| formula | system | method | remark | bond length O-H [Å] | bond length O-Si [Å] | bond length O-Zr (to the adsorbate) [Å] |
|---|---|---|---|---|---|---|
| α-cristobalite SiO2(101) with 4.9 single silanols per nm² | surface O atom (bonded to H and Si, and to Zr of the adsorbate; level with the adsorbate-free surface's top heavy atom) beside the adsorbed product of the step O-Zr(NMe2)3* → O-ZrH(NMe2)2* + MeN=CH2 (earlier: Zr(NMe2)4 binds at O-H and loses NMe2 as HNMe2), coverage 0.61 per nm² | r2SCAN+rVV10 | the product may have lower forms | 0.96 | 1.65 | 2.52 |